Computed values

When Ga on a lattice site next to a Si vacancy in diamond cubic elemental silicon (Fd-3m) (in the lowest form on its migration path) is calculated with r2SCAN (remark: this method missed its lab check), the lowest principal value of the force dipole tensor at defect charge q = 0 (positive when it dilates the crystal) is -10.3 eV, the intermediate eigenvalue of the elastic dipole tensor in charge state 0 (positive for lattice expansion) is -4.6 eV and the largest principal value of the elastic dipole tensor in charge state 0 (positive for lattice expansion) is 2.0 eV.

When a Hf vacancy in monoclinic hafnium dioxide (in its lowest form at each charge) is calculated with r2SCAN (remark: a doubtful state; not checked against measurements), the lowest principal value of the elastic dipole tensor for q = -4, EF = E_VBM (positive = expansive) is 4.9 eV, the middle principal elastic dipole moment at charge -4, Fermi level at VBM (sign convention: positive expands the crystal) is 8.1 eV and the P1 in the -4 charge state for EF = Ev (elastic dipole principal values ordered P1 ≥ P2 ≥ P3, positive for dilatation of the crystal) is 23.0 eV.

When a N vacancy next to an interstitial H atom in 2H-aluminium nitride (in its lowest form at each charge) is calculated with r2SCAN (remark: not checked against measurements), the lowest principal value of the elastic dipole tensor for q = -2, EF = E_VBM (positive = expansive) is -2.6 eV, the middle principal elastic dipole moment at charge -2, Fermi level at VBM (sign convention: positive expands the crystal) is 9.4 eV and the P1 in the -2 charge state for EF = Ev (elastic dipole principal values ordered P1 ≥ P2 ≥ P3, positive for dilatation of the crystal) is 12.0 eV.

We ran HSE06 on an interstitial H atom in 4H-carborundum (P63mc) (in its lowest form at each charge) (remark: not checked against measurements) and found that its lowest principal value of the elastic dipole tensor for q = +1, EF = E_VBM (positive = expansive) is -0.4 eV, its middle principal elastic dipole moment at charge +1, Fermi level at VBM (sign convention: positive expands the crystal) is 1.8 eV and its P1 in the +1 charge state for EF = Ev (elastic dipole principal values ordered P1 ≥ P2 ≥ P3, positive for dilatation of the crystal) is 6.9 eV.

When Mn on Rh's site next to a vacancy of Rh in Rh (Fm-3m) (in the lowest form on its migration path) is calculated with PBEsol (remark: a rival form or path lies close; this method missed its lab check), the lowest eigenvalue of the elastic dipole tensor (positive for lattice expansion) is -11.3 eV, the second-largest principal component of the elastic dipole tensor (positive if the defect expands the lattice) is -11.2 eV and the largest principal value of the elastic dipole tensor (positive for lattice expansion) is -10.4 eV.

When substitutional N on the O site next to an O vacancy in rhombohedral lanthanum aluminum oxide (R-3c) (in the lowest form on its migration path) is calculated with PBEsol (remark: rough, as the host's stress is far from linear; a rival form or path lies close; not checked against measurements), the lowest principal value of the elastic dipole tensor for q = +1, EF = E_VBM (positive = expansive) is -1.9 eV, the middle principal elastic dipole moment at charge +1, Fermi level at VBM (sign convention: positive expands the crystal) is 2.4 eV and the P1 in the +1 charge state for EF = Ev (elastic dipole principal values ordered P1 ≥ P2 ≥ P3, positive for dilatation of the crystal) is 4.7 eV.

When substitutional Mg on the Ti site next to an interstitial H atom in anatase titanium(IV) oxide (in its lowest form at each charge) is calculated with r2SCAN (remark: not checked against measurements), the lowest principal value of the elastic dipole tensor for q = -1, EF = E_VBM (positive = expansive) is 2.9 eV, the middle principal elastic dipole moment at charge -1, Fermi level at VBM (sign convention: positive expands the crystal) is 7.5 eV and the P1 in the -1 charge state for EF = Ev (elastic dipole principal values ordered P1 ≥ P2 ≥ P3, positive for dilatation of the crystal) is 11.8 eV.

When an interstitial C atom in monoclinic zirconium oxide (in the lowest form on its migration path) is calculated with r2SCAN (remark: a rival form or path lies close; not checked against measurements), the lowest principal value of the elastic dipole tensor for q = +4, EF = E_VBM (positive = expansive) is 9.9 eV, the middle principal elastic dipole moment at charge +4, Fermi level at VBM (sign convention: positive expands the crystal) is 12.7 eV and the P1 in the +4 charge state for EF = Ev (elastic dipole principal values ordered P1 ≥ P2 ≥ P3, positive for dilatation of the crystal) is 25.3 eV.

When Sn on Y's site in cubic Y2O3 (Ia-3) (in its lowest form at each charge) is calculated with DD-r2SCAN (remark: not checked against measurements), the lowest principal value of the elastic dipole tensor for q = +1, EF = E_VBM (positive = expansive) is -9.4 eV, the middle principal elastic dipole moment at charge +1, Fermi level at VBM (sign convention: positive expands the crystal) is -9.4 eV and the P1 in the +1 charge state for EF = Ev (elastic dipole principal values ordered P1 ≥ P2 ≥ P3, positive for dilatation of the crystal) is -7.0 eV.

We ran DD-r2SCAN on substitutional Cl on the O site next to an O vacancy in alpha-aluminium oxide (in its lowest form at each charge) (remark: the supercell may bias an open shell's anisotropy; not checked against measurements) and found that its lowest principal value of the force dipole tensor at defect charge q = 0 (positive when it dilates the crystal) is 17.2 eV, its intermediate eigenvalue of the elastic dipole tensor in charge state 0 (positive for lattice expansion) is 25.8 eV and its largest principal value of the elastic dipole tensor in charge state 0 (positive for lattice expansion) is 27.6 eV.

When substitutional N on the O site next to an interstitial H atom in InGaZnO4 (indium gallium zinc oxide) (P2/m) (with its cations ordered, in its lowest form at each charge) is calculated with r2SCAN (remark: not checked against measurements), the lowest principal value of the force dipole tensor at defect charge q = 0 (positive when it dilates the crystal) is 3.4 eV, the intermediate eigenvalue of the elastic dipole tensor in charge state 0 (positive for lattice expansion) is 3.9 eV and the largest principal value of the elastic dipole tensor in charge state 0 (positive for lattice expansion) is 6.7 eV.

We ran r2SCAN on Mo on Ga's site in wurtzite GaN (P63mc) (in its lowest form at each charge) (remark: not checked against measurements) and found that its lowest principal value of the elastic dipole tensor for q = +1, EF = E_VBM (positive = expansive) is 2.4 eV, its middle principal elastic dipole moment at charge +1, Fermi level at VBM (sign convention: positive expands the crystal) is 8.2 eV and its P1 in the +1 charge state for EF = Ev (elastic dipole principal values ordered P1 ≥ P2 ≥ P3, positive for dilatation of the crystal) is 8.2 eV.